Relaxed structures from a DFT study of the etch step (*N)2(*NH)Si(NH2) + HF(g) + H2O(g) → (*N)(*NH)SiF(NH2) + *NH + H2O(g) (HF breaking the Si-N back bond (to *N), with H2O as the proton's relay) on β-Si3N4(0001) with 6.0 NH2 and 6.0 NH per nm²

They can include metastable forms and reference structures, such as a clean host or a free molecule. Learned potentials proposed many of the starting structures, and made any amorphous part.

A slab (FH48N69OSi45), relaxed in r2SCAN+rVV10 with the first 60 atoms held:
164
Lattice="13.1581 0 0 -6.5791 11.3953 0 0 0 25" pbc="T T F"
H 10.907 0.976 6
H 6.859 1.361 6
H 1.971 1.461 6
H 4.328 4.775 6
H 0.28 5.159 6
H 8.55 5.26 6
H -2.251 8.573 6
H 6.859 8.958 6
H 1.971 9.058 6
H 4.546 1.866 6.36
H -0.657 2.727 6.36
H 9.269 3.005 6.359
H -2.033 5.664 6.36
H 5.922 6.525 6.36
H 2.689 6.803 6.359
H 4.546 9.463 6.36
H -0.657 10.323 6.36
H -3.89 10.602 6.359
N 8.772 0 7.197
Si 10.487 0.212 7.197
Si 7.731 1.379 7.197
Si 1.52 2.207 7.197
N -0.203 2.392 7.197
N 4.609 2.426 7.197
N 8.752 2.779 7.197
N 2.193 3.798 7.197
Si 3.908 4.011 7.197
Si 1.152 5.177 7.197
Si 8.099 6.006 7.197
N -1.97 6.225 7.197
N 6.376 6.191 7.197
N 2.173 6.577 7.197
N -4.386 7.597 7.197
Si -2.672 7.809 7.197
Si 7.731 8.975 7.197
Si 1.52 9.804 7.197
N -0.203 9.989 7.197
N 4.609 10.023 7.197
N -4.406 10.375 7.197
N 4.386 0 8.649
N 10.985 1.02 8.649
N 1.97 1.372 8.649
N 6.783 1.406 8.649
Si 5.059 1.591 8.649
Si -1.152 2.42 8.649
Si 9.251 3.586 8.649
N -2.193 3.799 8.649
N 4.406 4.818 8.649
N 0.203 5.205 8.649
N 8.549 5.171 8.649
Si -1.52 5.389 8.649
Si 5.427 6.218 8.649
Si 2.672 7.384 8.649
N 4.386 7.597 8.649
N -2.173 8.617 8.649
N 1.97 8.969 8.649
N 6.782 9.003 8.649
Si 5.059 9.188 8.649
Si -1.152 10.017 8.649
Si -3.908 11.183 8.649
N 8.774 0 10.122
Si 10.492 0.199 10.101
Si 7.738 1.39 10.107
Si 1.505 2.216 10.083
N -0.219 2.393 10.097
N 4.614 2.414 10.095
N 8.761 2.794 10.096
N 2.193 3.802 10.133
Si 3.918 4.002 10.105
Si 1.16 5.195 10.103
Si 8.085 6.008 10.101
N -1.958 6.212 10.095
N 6.358 6.19 10.096
N 2.183 6.594 10.1
N 8.769 7.598 10.121
Si -2.668 7.798 10.106
Si 7.735 8.983 10.102
Si 1.508 9.806 10.103
N -0.216 9.984 10.094
N 4.619 10.01 10.096
N -4.403 10.387 10.09
N 1.958 1.374 11.534
Si 5.083 1.578 11.549
Si -1.168 9.996 11.549
Si -3.898 11.19 11.538
N 10.992 1.001 11.556
N 6.799 1.416 11.559
Si -1.173 2.406 11.554
Si 9.242 3.609 11.558
N 4.406 4.802 11.564
N 0.222 5.214 11.563
N 8.538 5.186 11.555
Si -1.502 5.387 11.557
Si 5.417 6.209 11.561
Si 2.669 7.409 11.563
N -2.18 8.598 11.561
N 1.948 8.978 11.561
N 6.8 9.031 11.562
Si 5.078 9.192 11.563
N -2.191 11.389 11.615
N -2.191 3.799 11.651
N 4.389 7.603 11.655
Si 1.536 2.258 12.929
N -0.155 2.414 12.945
N 4.525 2.428 12.918
N 8.738 2.748 12.939
N -1.998 6.248 12.942
N 6.429 6.223 12.939
N 2.182 6.528 12.948
N -0.166 10.024 12.93
N 4.566 10.062 12.946
N -4.404 10.351 12.941
Si 10.46 0.235 13.023
Si 7.722 1.381 13.045
Si 3.919 4.016 13.034
Si 1.146 5.177 13.029
Si 8.128 6.022 13.022
Si -2.667 7.815 13.048
Si 7.734 8.971 13.023
Si 1.526 9.818 13.024
N 8.761 0.005 13.153
N 2.2 3.801 13.187
N -4.379 7.616 13.158
H 9.476 2.73 13.64
H -0.474 3.127 13.604
H -2.412 5.619 13.629
H 2.93 6.487 13.641
H 6.09 6.896 13.625
H 4.141 9.43 13.625
H 4.517 1.831 13.741
H -3.692 10.432 13.664
H -0.653 10.433 13.72
N 10.868 1.144 14.426
N 0.156 5.073 14.441
N 8.702 5.216 14.431
N 6.748 8.912 14.434
N 2.079 8.999 14.438
H 1.245 0.523 14.516
N 1.902 1.3 14.452
N 6.882 1.526 14.537
N 4.366 4.874 14.456
H 5.343 5.13 14.52
N -2.125 8.474 14.539
H 2.881 0.843 14.566
H 11.817 1.406 14.628
H 6.401 2.411 14.644
H 8.388 4.282 14.647
H -0.537 5.795 14.584
H 1.783 8.047 14.593
H -1.116 8.518 14.611
H 6.033 9.609 14.576
H 6.236 0.805 14.839
F 4.148 0.204 14.926
H -2.49 9.347 14.903
H 10.318 0.97 15.254
H 1.81 1.905 15.269
H 4.076 4.381 15.295
H 0.676 4.895 15.289
H 8.796 5.792 15.255
H 7.211 8.645 15.291
H 2.042 9.547 15.286
H 4.064 1.45 16.017
O 3.781 2.298 16.438
H 4.178 2.298 17.311

A slab (H45N69Si45), relaxed in r2SCAN+rVV10 with the first 60 atoms held:
159
Lattice="13.1581 0 0 -6.5791 11.3953 0 0 0 25" pbc="T T F"
H 10.907 0.976 6
H 6.859 1.361 6
H 1.971 1.461 6
H 4.328 4.775 6
H 0.28 5.159 6
H 8.55 5.26 6
H -2.251 8.573 6
H 6.859 8.958 6
H 1.971 9.058 6
H 4.546 1.866 6.36
H -0.657 2.727 6.36
H 9.269 3.005 6.359
H -2.033 5.664 6.36
H 5.922 6.525 6.36
H 2.689 6.803 6.359
H 4.546 9.463 6.36
H -0.657 10.323 6.36
H -3.89 10.602 6.359
N 8.772 0 7.197
Si 10.487 0.212 7.197
Si 7.731 1.379 7.197
Si 1.52 2.207 7.197
N -0.203 2.392 7.197
N 4.609 2.426 7.197
N 8.752 2.779 7.197
N 2.193 3.798 7.197
Si 3.908 4.011 7.197
Si 1.152 5.177 7.197
Si 8.099 6.006 7.197
N -1.97 6.225 7.197
N 6.376 6.191 7.197
N 2.173 6.577 7.197
N -4.386 7.597 7.197
Si -2.672 7.809 7.197
Si 7.731 8.975 7.197
Si 1.52 9.804 7.197
N -0.203 9.989 7.197
N 4.609 10.023 7.197
N -4.406 10.375 7.197
N 4.386 0 8.649
N 10.985 1.02 8.649
N 1.97 1.372 8.649
N 6.783 1.406 8.649
Si 5.059 1.591 8.649
Si -1.152 2.42 8.649
Si 9.251 3.586 8.649
N -2.193 3.799 8.649
N 4.406 4.818 8.649
N 0.203 5.205 8.649
N 8.549 5.171 8.649
Si -1.52 5.389 8.649
Si 5.427 6.218 8.649
Si 2.672 7.384 8.649
N 4.386 7.597 8.649
N -2.173 8.617 8.649
N 1.97 8.969 8.649
N 6.782 9.003 8.649
Si 5.059 9.188 8.649
Si -1.152 10.017 8.649
Si -3.908 11.183 8.649
N 8.772 0 10.132
Si 10.493 0.2 10.102
Si 7.738 1.39 10.101
Si 1.506 2.208 10.102
N -0.219 2.391 10.095
N 4.618 2.413 10.095
N 8.759 2.792 10.095
N 2.193 3.798 10.131
Si 3.914 3.999 10.102
Si 1.159 5.189 10.102
Si 8.085 6.006 10.102
N -1.961 6.212 10.095
N 6.36 6.19 10.095
N 2.181 6.591 10.095
N -4.386 7.597 10.132
Si -2.665 7.797 10.102
Si 7.738 8.988 10.102
Si 1.506 9.805 10.102
N -0.219 9.988 10.095
N 4.617 10.01 10.095
N -4.398 10.389 10.095
N 4.386 0 11.649
N 10.99 1.003 11.556
N 1.953 1.376 11.556
N 6.795 1.42 11.556
Si 5.075 1.587 11.556
Si -1.163 2.408 11.556
Si 9.246 3.602 11.556
N -2.193 3.798 11.649
N 4.411 4.801 11.556
N 0.216 5.218 11.556
N 8.531 5.175 11.556
Si -1.504 5.385 11.556
Si 5.416 6.207 11.556
Si 2.667 7.4 11.556
N 4.386 7.597 11.649
N -2.168 8.599 11.556
N 1.952 8.973 11.556
N 6.795 9.016 11.556
Si 5.075 9.184 11.556
Si -1.163 10.005 11.556
Si -3.912 11.199 11.556
N -0.157 2.419 12.938
N 4.563 2.453 12.938
N 8.752 2.725 12.938
N 6.422 6.218 12.938
N -2.017 6.251 12.938
N 2.174 6.523 12.938
N -0.157 10.017 12.938
N 4.562 10.049 12.938
N -4.405 10.322 12.938
Si 10.477 0.227 13.019
Si 7.723 1.362 13.019
Si 1.538 2.209 13.019
Si 3.897 4.026 13.019
Si 1.144 5.161 13.019
Si 8.116 6.007 13.019
Si -2.682 7.824 13.019
Si 7.723 8.96 13.019
Si 1.538 9.806 13.019
N 8.772 0 13.183
N 2.193 3.798 13.183
N -4.386 7.597 13.183
H 4.148 1.82 13.621
H 9.507 2.682 13.621
H -0.497 3.095 13.621
H -2.435 5.618 13.619
H 2.93 6.478 13.62
H 6.083 6.896 13.62
H 4.145 9.416 13.62
H -3.65 10.279 13.621
H -0.496 10.696 13.619
N 10.916 1.129 14.427
N 6.723 1.291 14.427
N 2.098 1.377 14.428
N 4.337 4.928 14.427
N 0.142 5.091 14.426
N 8.678 5.176 14.427
N -2.24 8.726 14.427
N 6.722 8.889 14.427
N 2.1 8.973 14.426
H 1.784 0.427 14.564
H 11.896 1.332 14.563
H 6.057 2.036 14.567
H 8.363 4.226 14.564
H 5.316 5.134 14.561
H -0.526 5.838 14.557
H 1.787 8.023 14.56
H -1.26 8.932 14.557
H 6.054 9.635 14.561
H 10.482 0.809 15.281
H 7.218 1.069 15.28
H 2.035 1.915 15.281
H 3.905 4.605 15.281
H 0.638 4.884 15.282
H 8.616 5.713 15.281
H -2.666 8.399 15.283
H 7.217 8.676 15.282
H 2.039 9.508 15.281

A slab (FH48N69OSi45), relaxed in r2SCAN+rVV10 with the first 60 atoms held:
164
Lattice="13.1581 0 0 -6.5791 11.3953 0 0 0 25" pbc="T T F"
H 10.907 0.976 6
H 6.859 1.361 6
H 1.971 1.461 6
H 4.328 4.775 6
H 0.28 5.159 6
H 8.55 5.26 6
H -2.251 8.573 6
H 6.859 8.958 6
H 1.971 9.058 6
H 4.546 1.866 6.36
H -0.657 2.727 6.36
H 9.269 3.005 6.359
H -2.033 5.664 6.36
H 5.922 6.525 6.36
H 2.689 6.803 6.359
H 4.546 9.463 6.36
H -0.657 10.323 6.36
H -3.89 10.602 6.359
N 8.772 0 7.197
Si 10.487 0.212 7.197
Si 7.731 1.379 7.197
Si 1.52 2.207 7.197
N -0.203 2.392 7.197
N 4.609 2.426 7.197
N 8.752 2.779 7.197
N 2.193 3.798 7.197
Si 3.908 4.011 7.197
Si 1.152 5.177 7.197
Si 8.099 6.006 7.197
N -1.97 6.225 7.197
N 6.376 6.191 7.197
N 2.173 6.577 7.197
N -4.386 7.597 7.197
Si -2.672 7.809 7.197
Si 7.731 8.975 7.197
Si 1.52 9.804 7.197
N -0.203 9.989 7.197
N 4.609 10.023 7.197
N -4.406 10.375 7.197
N 4.386 0 8.649
N 10.985 1.02 8.649
N 1.97 1.372 8.649
N 6.783 1.406 8.649
Si 5.059 1.591 8.649
Si -1.152 2.42 8.649
Si 9.251 3.586 8.649
N -2.193 3.799 8.649
N 4.406 4.818 8.649
N 0.203 5.205 8.649
N 8.549 5.171 8.649
Si -1.52 5.389 8.649
Si 5.427 6.218 8.649
Si 2.672 7.384 8.649
N 4.386 7.597 8.649
N -2.173 8.617 8.649
N 1.97 8.969 8.649
N 6.782 9.003 8.649
Si 5.059 9.188 8.649
Si -1.152 10.017 8.649
Si -3.908 11.183 8.649
N 8.773 -0.001 10.122
Si 10.492 0.199 10.101
Si 7.737 1.389 10.108
Si 1.505 2.213 10.086
N -0.218 2.391 10.096
N 4.614 2.413 10.097
N 8.759 2.793 10.094
N 2.192 3.799 10.13
Si 3.916 4.001 10.104
Si 1.16 5.193 10.103
Si 8.083 6.008 10.101
N -1.959 6.213 10.095
N 6.358 6.191 10.096
N 2.181 6.594 10.099
N 8.77 7.598 10.127
Si -2.667 7.797 10.102
Si 7.735 8.986 10.102
Si 1.508 9.805 10.103
N -0.218 9.986 10.096
N 4.619 10.011 10.095
N -4.4 10.388 10.093
N 1.954 1.371 11.541
Si -3.901 11.191 11.548
N 10.99 1.002 11.555
N 6.8 1.413 11.562
Si 5.083 1.586 11.558
Si -1.172 2.406 11.553
Si 9.246 3.608 11.552
N -2.189 3.801 11.645
N 4.399 4.808 11.559
N 0.221 5.218 11.561
N 8.537 5.183 11.554
Si -1.5 5.387 11.556
Si 5.412 6.209 11.558
Si 2.666 7.407 11.563
N -2.176 8.599 11.557
N 1.945 8.977 11.561
N 6.797 9.029 11.561
Si 5.075 9.192 11.562
Si -1.166 10.002 11.551
N -2.191 11.392 11.633
N 4.386 7.604 11.653
Si 1.533 2.254 12.942
N -0.159 2.416 12.942
N 4.539 2.444 12.921
N 8.755 2.745 12.932
N -2.007 6.249 12.939
N 6.423 6.22 12.936
N 2.178 6.53 12.949
N -0.168 10.009 12.94
N 4.563 10.062 12.943
Si 10.458 0.235 13.021
Si 7.728 1.387 13.048
Si 3.915 4.022 13.032
Si 1.146 5.174 13.027
Si 8.118 6.011 13.02
Si -2.677 7.818 13.024
Si 7.728 8.967 13.023
Si 1.529 9.815 13.025
N -4.401 10.342 12.951
N 8.758 0.003 13.153
N 2.197 3.801 13.179
N -4.384 7.605 13.179
H 9.499 2.716 13.626
H -0.485 3.118 13.607
H -2.423 5.619 13.624
H 2.93 6.481 13.636
H 6.078 6.886 13.627
H 4.137 9.43 13.622
H -3.633 10.29 13.624
H -0.628 10.495 13.702
H 4.528 1.869 13.766
H 1.386 0.408 14.399
N 10.867 1.142 14.426
N 0.157 5.07 14.44
N 8.686 5.191 14.429
N -2.245 8.698 14.44
N 6.731 8.909 14.429
N 2.089 8.999 14.437
N 1.887 1.297 14.451
N 6.908 1.567 14.542
N 4.341 4.891 14.453
H 11.823 1.373 14.637
H 6.446 2.466 14.618
H 8.389 4.239 14.588
H 5.318 5.125 14.559
H -0.518 5.806 14.593
H 1.793 8.048 14.597
H 6.022 9.614 14.559
H 2.936 1.03 14.697
H -1.274 8.832 14.675
H 6.237 0.89 14.888
F 4.202 0.778 15.2
H 10.311 0.967 15.25
H 1.584 1.836 15.263
H 3.982 4.443 15.294
H 0.68 4.868 15.282
H 8.65 5.735 15.279
H -2.8 8.515 15.262
H 7.191 8.66 15.292
H 2.062 9.551 15.284
H 3.792 2.013 16.186
O 3.318 2.786 16.588
H 3.571 2.787 17.513

A slab (FH48N69OSi45), relaxed in r2SCAN+rVV10 with the first 60 atoms held:
164
Lattice="13.1581 0 0 -6.5791 11.3953 0 0 0 25" pbc="T T F"
H 10.907 0.976 6
H 6.859 1.361 6
H 1.971 1.461 6
H 4.328 4.775 6
H 0.28 5.159 6
H 8.55 5.26 6
H -2.251 8.573 6
H 6.859 8.958 6
H 1.971 9.058 6
H 4.546 1.866 6.36
H -0.657 2.727 6.36
H 9.269 3.005 6.359
H -2.033 5.664 6.36
H 5.922 6.525 6.36
H 2.689 6.803 6.359
H 4.546 9.463 6.36
H -0.657 10.323 6.36
H -3.89 10.602 6.359
N 8.772 0 7.197
Si 10.487 0.212 7.197
Si 7.731 1.379 7.197
Si 1.52 2.207 7.197
N -0.203 2.392 7.197
N 4.609 2.426 7.197
N 8.752 2.779 7.197
N 2.193 3.798 7.197
Si 3.908 4.011 7.197
Si 1.152 5.177 7.197
Si 8.099 6.006 7.197
N -1.97 6.225 7.197
N 6.376 6.191 7.197
N 2.173 6.577 7.197
N -4.386 7.597 7.197
Si -2.672 7.809 7.197
Si 7.731 8.975 7.197
Si 1.52 9.804 7.197
N -0.203 9.989 7.197
N 4.609 10.023 7.197
N -4.406 10.375 7.197
N 4.386 0 8.649
N 10.985 1.02 8.649
N 1.97 1.372 8.649
N 6.783 1.406 8.649
Si 5.059 1.591 8.649
Si -1.152 2.42 8.649
Si 9.251 3.586 8.649
N -2.193 3.799 8.649
N 4.406 4.818 8.649
N 0.203 5.205 8.649
N 8.549 5.171 8.649
Si -1.52 5.389 8.649
Si 5.427 6.218 8.649
Si 2.672 7.384 8.649
N 4.386 7.597 8.649
N -2.173 8.617 8.649
N 1.97 8.969 8.649
N 6.782 9.003 8.649
Si 5.059 9.188 8.649
Si -1.152 10.017 8.649
Si -3.908 11.183 8.649
N 8.777 0.001 10.113
Si 10.494 0.199 10.099
Si 7.738 1.385 10.104
Si 1.503 2.215 10.084
N -0.221 2.4 10.097
N 4.612 2.414 10.095
N 8.758 2.793 10.096
N 2.189 3.801 10.135
Si 3.915 4 10.104
Si 1.156 5.195 10.105
Si 8.085 6.006 10.101
N -1.958 6.216 10.102
N 6.359 6.186 10.096
N 2.184 6.589 10.097
N 8.771 7.596 10.124
Si -2.667 7.803 10.109
Si 7.734 8.982 10.101
Si 1.516 9.805 10.098
N -0.211 9.989 10.095
N 4.624 10.012 10.095
N -4.406 10.385 10.09
N 1.951 1.372 11.538
Si 5.078 1.573 11.547
N 1.997 8.983 11.54
Si -3.902 11.188 11.538
N 10.994 1.005 11.551
N 6.793 1.395 11.552
Si -1.179 2.414 11.552
Si 9.23 3.598 11.565
N 4.406 4.796 11.564
N 0.214 5.221 11.567
N 8.531 5.178 11.556
Si -1.51 5.394 11.571
Si 5.418 6.201 11.56
Si 2.679 7.405 11.554
N -2.184 8.612 11.569
N 6.799 9.023 11.559
Si 5.078 9.189 11.561
Si -1.152 10.01 11.557
N -2.198 11.389 11.604
N 10.956 3.804 11.663
N 4.397 7.596 11.651
Si 1.525 2.257 12.931
N -0.164 2.423 12.941
N 4.524 2.422 12.919
N 8.717 2.733 12.945
N 6.418 6.213 12.945
N 2.188 6.526 12.939
N -0.148 10.004 12.929
N 4.579 10.061 12.947
N -4.412 10.344 12.938
Si 10.463 0.231 13.011
Si 7.707 1.35 13.043
Si 3.917 4.01 13.033
Si 1.152 5.176 13.025
Si 8.114 6.013 13.016
N -2.017 6.253 12.97
Si -2.684 7.829 13.035
Si 7.726 8.967 13.022
Si 1.537 9.805 13.003
N 2.19 11.387 13.12
N 2.199 3.798 13.184
N 8.766 7.604 13.151
H 9.467 2.693 13.635
H -0.482 3.133 13.604
H -2.489 5.614 13.613
H 2.929 6.497 13.638
H 6.08 6.893 13.625
H 4.143 9.433 13.623
H 4.502 1.824 13.74
H -0.651 9.612 13.73
H -3.745 10.472 13.696
N 10.854 1.145 14.419
N 0.16 5.076 14.437
N 8.694 5.199 14.427
N 6.746 8.906 14.438
N 2.081 8.989 14.424
H 1.174 0.55 14.524
N 1.852 1.308 14.464
N 6.853 1.432 14.529
N 4.36 4.866 14.46
H 5.338 5.117 14.524
H -0.543 5.794 14.542
N -2.077 8.614 14.456
H 2.824 0.821 14.617
H 11.803 1.405 14.628
H 8.387 4.25 14.587
H 1.756 8.046 14.577
H 6.028 9.602 14.576
H 6.217 0.667 14.735
H 6.356 2.299 14.686
H -2.404 9.513 14.799
F 4.007 0.145 14.985
H 10.308 0.946 15.244
H -1.875 8 15.23
H 1.745 1.928 15.268
H 4.072 4.361 15.292
H 0.681 4.94 15.294
H 8.649 5.75 15.273
H 7.22 8.66 15.294
H 1.991 9.548 15.263
H 4.029 1.427 16.038
O 3.796 2.299 16.439
H 4.27 2.332 17.273

A slab (FH48N69OSi45), relaxed in r2SCAN+rVV10 with the first 60 atoms held:
164
Lattice="13.1581 0 0 -6.5791 11.3953 0 0 0 25" pbc="T T F"
H 10.907 0.976 6
H 6.859 1.361 6
H 1.971 1.461 6
H 4.328 4.775 6
H 0.28 5.159 6
H 8.55 5.26 6
H -2.251 8.573 6
H 6.859 8.958 6
H 1.971 9.058 6
H 4.546 1.866 6.36
H -0.657 2.727 6.36
H 9.269 3.005 6.359
H -2.033 5.664 6.36
H 5.922 6.525 6.36
H 2.689 6.803 6.359
H 4.546 9.463 6.36
H -0.657 10.323 6.36
H -3.89 10.602 6.359
N 8.772 0 7.197
Si 10.487 0.212 7.197
Si 7.731 1.379 7.197
Si 1.52 2.207 7.197
N -0.203 2.392 7.197
N 4.609 2.426 7.197
N 8.752 2.779 7.197
N 2.193 3.798 7.197
Si 3.908 4.011 7.197
Si 1.152 5.177 7.197
Si 8.099 6.006 7.197
N -1.97 6.225 7.197
N 6.376 6.191 7.197
N 2.173 6.577 7.197
N -4.386 7.597 7.197
Si -2.672 7.809 7.197
Si 7.731 8.975 7.197
Si 1.52 9.804 7.197
N -0.203 9.989 7.197
N 4.609 10.023 7.197
N -4.406 10.375 7.197
N 4.386 0 8.649
N 10.985 1.02 8.649
N 1.97 1.372 8.649
N 6.783 1.406 8.649
Si 5.059 1.591 8.649
Si -1.152 2.42 8.649
Si 9.251 3.586 8.649
N -2.193 3.799 8.649
N 4.406 4.818 8.649
N 0.203 5.205 8.649
N 8.549 5.171 8.649
Si -1.52 5.389 8.649
Si 5.427 6.218 8.649
Si 2.672 7.384 8.649
N 4.386 7.597 8.649
N -2.173 8.617 8.649
N 1.97 8.969 8.649
N 6.782 9.003 8.649
Si 5.059 9.188 8.649
Si -1.152 10.017 8.649
Si -3.908 11.183 8.649
N 8.773 0 10.13
Si 10.494 0.198 10.102
Si 7.741 1.391 10.1
Si 1.506 2.21 10.099
N -0.219 2.387 10.094
N 4.617 2.415 10.093
N 8.756 2.795 10.096
N 2.193 3.798 10.128
Si 3.913 4.002 10.102
Si 1.16 5.189 10.103
Si 8.084 6.004 10.107
N -1.961 6.213 10.093
N 6.359 6.191 10.094
N 2.18 6.592 10.096
N 8.77 7.596 10.125
Si -2.67 7.796 10.097
Si 7.736 8.985 10.104
Si 1.508 9.805 10.102
N -0.218 9.989 10.094
N 4.62 10.009 10.097
N -4.399 10.389 10.097
Si 5.075 1.588 11.55
Si -1.501 5.377 11.547
Si -1.165 10.004 11.549
N 4.387 0.002 11.649
N 10.987 0.999 11.558
N 1.958 1.381 11.558
N 6.794 1.413 11.555
Si -1.17 2.406 11.551
Si 9.239 3.611 11.559
N 10.961 3.795 11.642
N 4.405 4.806 11.554
N 0.218 5.209 11.556
N 8.53 5.181 11.563
Si 5.419 6.209 11.557
Si 2.668 7.4 11.559
N -2.176 8.604 11.55
N 1.953 8.976 11.557
N 6.801 9.02 11.562
Si 5.08 9.185 11.562
Si -3.911 11.199 11.553
N 4.386 7.599 11.652
N -0.165 2.423 12.933
N 4.568 2.465 12.927
N 8.752 2.722 12.936
N -1.997 6.248 12.921
N 6.426 6.211 12.931
N 2.163 6.528 12.94
N -0.156 10.01 12.929
N 4.565 10.052 12.944
N -4.409 10.33 12.939
Si 10.475 0.227 13.024
Si 7.726 1.361 13.011
Si 1.528 2.223 13.005
Si 3.897 4.038 13.021
Si 1.132 5.167 13.032
Si -2.684 7.801 13
Si 7.726 8.957 13.032
Si 1.539 9.802 13.024
Si 8.119 6.004 13.053
N 2.193 3.801 13.183
N -4.377 7.604 13.171
N 2.188 11.393 13.189
H 4.233 1.837 13.647
H 9.51 2.674 13.617
H -0.497 3.115 13.606
H 2.91 6.497 13.633
H 6.066 6.842 13.644
H 4.167 9.418 13.635
H -2.29 5.634 13.675
H -3.753 10.465 13.701
H -0.543 10.605 13.654
N 10.903 1.138 14.427
N 4.342 4.921 14.433
N 0.158 5.055 14.447
H -1.056 8.611 14.4
N 6.75 8.89 14.444
N 2.082 8.975 14.436
N 1.99 1.374 14.47
N 6.73 1.361 14.455
N 8.561 5.224 14.497
N -2.056 8.451 14.506
H 1.475 0.509 14.595
H 11.876 1.373 14.56
H 6.223 2.233 14.571
H 8.443 4.233 14.616
H 5.32 5.115 14.597
H 1.774 8.025 14.583
H 6.077 9.615 14.632
H -0.534 5.738 14.719
H -2.422 9.327 14.877
H 5.117 0.384 15.046
H 3.564 0.533 15.051
H 9.201 5.64 15.161
H 10.475 0.829 15.288
H 7.307 1.212 15.276
H 1.823 1.968 15.276
H 3.869 4.649 15.282
H 0.641 4.709 15.264
H 7.197 8.542 15.28
H 2.037 9.513 15.29
O -2.287 11.319 15.297
H -2.197 7.342 15.426
F -2.26 6.46 15.966
